DFT results

At the HSE06 level, O-site F in Zr<sub>3</sub>NbO (space group R-3m, rhombohedral) (substitution level 1/7) shows a substitution energy of 2.44 eV.
According to r2SCAN, Zr-site W in Zr<sub>2</sub>AgSe<sub>4</sub> (space group I4<sub>1</sub>/amd, tetragonal) (substitution level 1/8) has a substitution energy of 3.59 eV.
According to HSE06, O-site P (site 3 of 4) in hexagonal YGaO<sub>3</sub> (space group P6<sub>3</sub>cm, hexagonal) (substitution level 1/18) has a substitution energy of 7.36 eV.
According to HSE06, Si-site Ni in ZnSiO<sub>3</sub> (space group Ibam, orthorhombic) (substitution level 1/8) (remark: doubtful: it includes the strain energy of another functional's geometry) has a substitution energy of 8.92 eV.
According to PET-MAD-S 1.6+D3(BJ) (machine-learned potential), As-site Ge in Bi<sub>4</sub>As<sub>2</sub>S<sub>3</sub> (space group P-3m1, trigonal) (substitution level 1/8) has a substitution energy of 1.07 eV.
According to HSE06, O-site Se (3-fold site) in K<sub>2</sub>Li<sub>2</sub>RhO<sub>4</sub> (space group C2/m, monoclinic) (substitution level 1/16) (remark: doubtful: it includes the strain energy of another functional's geometry) has a substitution energy of 2.68 eV.
At the PBEsol level, C-site B in Si<sub>5</sub>C (space group P-4m2, tetragonal) (substitution level 1/8) (remark: doubtful) shows a substitution energy of -0.47 eV.
At the PET-OMat-S (machine-learned potential) level, Rh-site Ru in HfRh<sub>2</sub>Ga (space group I4/mmm, tetragonal) (substitution level 1/16) shows a substitution energy of 0.55 eV.
At the BEEF-vdW level, As-site Sn (site 3 of 4) in InAl<sub>2</sub>As<sub>2</sub>Sb (space group P3m1, trigonal) (substitution level 1/12) (remark: doubtful: it includes the strain energy of another functional's geometry) shows a substitution energy of 1.56 eV.
According to r2SCAN, Y substituting for Sr in Na2SrO2 (space group P-3m1) (1 in 6) has a substitution energy of 0.01 eV.
At the PBEsol level, Br-site I in Cs<sub>2</sub>SnBr<sub>2</sub>Cl<sub>4</sub> (space group I4/mmm, tetragonal) (substitution level 1/8) shows a substitution energy of 0.51 eV.
At the PBEsol level, Se-site I (site 2 of 4) in KAsSe<sub>2</sub> (space group Cc, monoclinic) (substitution level 1/16) shows a substitution energy of 0.28 eV.
At the r2SCAN level, Yb-site Y (site 1 of 3) in Yb<sub>7</sub>Au<sub>3</sub> (space group P6<sub>3</sub>mc, hexagonal) (substitution level 1/28) (remark: doubtful: two programs disagree under PBEsol) shows a substitution energy of 0.14 eV.
According to PET-OMAD-S (machine-learned potential), Bi-site Zr in GeBi<sub>2</sub>Te<sub>4</sub> (space group R-3m, rhombohedral) (substitution level 1/8) (remark: doubtful: it includes the strain energy of another functional's geometry) has a substitution energy of -1.31 eV.
At the PET-MAD-S 1.6 (machine-learned potential) level, Ge-site Pb (next to 4 Co) in Sr<sub>2</sub>RuCo<sub>3</sub>Ge<sub>4</sub> (space group C222, orthorhombic) (substitution level 1/12) shows a substitution energy of 1.34 eV.
At the r2SCAN+rVV10 level, Cd-site In (site 1 of 3) in Mg<sub>2</sub>Cd<sub>3</sub>ZnS<sub>6</sub> (space group P3m1, trigonal) (substitution level 1/12) shows a substitution energy of 1.23 eV.
At the r2SCAN+rVV10+SOC level, Rh-site Au in V<sub>7</sub>Rh (space group Im-3m, cubic) (substitution level 1/4) shows a substitution energy of 1.06 eV.
At the optB88-vdW level, O-site As (6-fold site) in Ba<sub>3</sub>SrNb<sub>2</sub>O<sub>9</sub> (space group P-3m1, trigonal) (substitution level 1/18) (remark: doubtful: it includes the strain energy of another functional's geometry) shows a substitution energy of 6.59 eV.
At the HSE06 level, Te-site P (next to 1 Al) in LaAlTe<sub>2</sub> (space group Pm, monoclinic) (substitution level 1/12) shows a substitution energy of 1.01 eV.
At the PBEsol level, Cl substituting for O (3-fold site) in EuTaO4 (space group C2/c) (1 in 16) shows a substitution energy of 1.42 eV.
At the PET-OMat-S (machine-learned potential) level, Te-site Se in CdI2-type TiTe<sub>2</sub> (substitution level 1/18) (remark: doubtful: it includes the strain energy of another functional's geometry) shows a substitution energy of -0.60 eV.
According to PET-OMAD-S (machine-learned potential), Hg substituting for Au (10-fold site) in PdAu6 (space group P4/mmm) (1 in 24) has a substitution energy of -0.27 eV.
At the r2SCAN level, Ag-site Cu (site 1 of 3) in Pt<sub>3</sub>Ag<sub>5</sub> (space group R-3m, rhombohedral) (substitution level 1/20) shows a substitution energy of 0.04 eV.
At the r2SCAN level, Ga substituting for In in WPt6In (space group P4/mmm) (1 in 4) shows a substitution energy of 0.10 eV.